We ran isotropic Eliashberg theory in r2SCAN on NbBe2C2 (space group P6_3/mmc, no. 194) (spin-orbit: if heavy) and found that its Tc (iso. Eliashberg, r2SCAN, incl. any SOC correction) is 26.1 K.
When Hf4TaMo7 (space group R-3m, no. 166) (spin-orbit: if heavy) is calculated with Eliashberg theory (on r2SCAN's linear response, with PBEsol's spin-orbit correction), the Tc (iso. Eliashberg, r2SCAN, incl. any SOC correction) is 0.0 K, the anisotropic Eliashberg Tc (r2SCAN, with any spin-orbit correction) is 0.0 K, the EPC constant λ (r2SCAN, SOC-corrected where applicable) is 0.28, the ω_log (r2SCAN, with any SOC correction) is 17.8 meV, the Sommerfeld coefficient γ (r2SCAN, SOC-corrected where applicable) is 18.14 mJ/(mol K²) and the product λ⟨ω²⟩ of EPC constant and mean square phonon frequency is 116 meV².